Calculated properties

SevenNet-l3i5 (machine-learned potential) run on CaSrS₄ (P4/nbm, #125) finished: ΔH_f = -1.36 eV/atom
HSE06 hybrid DFT run on TlCl (Fm-3m), (001) surface, 15.8 Å film finished: calculated min. direct gap = 3.498 eV [lab value: bulk TlCl (CsCl structure, Pm-3m): smallest direct gap 3.41 eV (4.2 K, X6+ to X6-)]
DFT-LDA run on Sn3Si5Ge8 (I-4), In substituting for Si (site 2 of 3), 1 in 10 (remark: doubtful: it includes the strain energy of another functional's geometry) finished: substitution energy = 0.44 eV
r²SCAN+rVV10 run on CoSrNa₂O₄ (I4̄, #82), (100) face, thickness t = 14.2 Å finished: calculated energy band gap = 0.19 eV
PBEsol+DMFT run on Cs2LiCrBr6 (P-3m1), (10-10) surface, 6.4 Å film finished: largest long-lived d-shell local moment in the paramagnetic state = 3.163 Bohr magnetons, largest instantaneous d-shell magnetic moment = 3.332 Bohr magnetons
r2SCAN meta-GGA run on Ti6C5O (C2/m), neutral Ti vacancy (site 1 of 2), 36-atom cell finished: N(E) within ~0.4 eV of E_F = 0.205 states/eV per atom
GGA-PBEsol run on NiPt₂Ru₃ (P3m1, #156), (112̄0) face, thickness t = 6.8 Å finished: surface energy γ = 2.91 J m⁻²
SG4 run on TiBa₂S₃Se (Immm, #71) (remark: doubtful: it includes the strain energy of another functional's geometry) finished: ΔH_f = -1.72 eV/atom
OFR2 run on Zn₃SSeTe (Imm2, #44), (100) face, thickness t = 10.1 Å finished: calculated min. direct gap = 1.627 eV
GGA-PBEsol run on Sn₄Ag₃MgBa₂ (P4̄m2, #115) finished: N(E) within ~0.4 eV of E_F = 0.417 states/eV per atom
PBEsol+D3 run on CuSbTe (P2₁3, #198), P replacing Te, 1 of 8 replaced finished: N(E) within ~0.4 eV of E_F = 0.460 states/eV per atom
DFT-LDA run on stannite CCdTS, Te replacing Cu, 1 of 8 replaced (remark: doubtful: it includes the strain energy of another functional's geometry) finished: substitution energy = 2.48 eV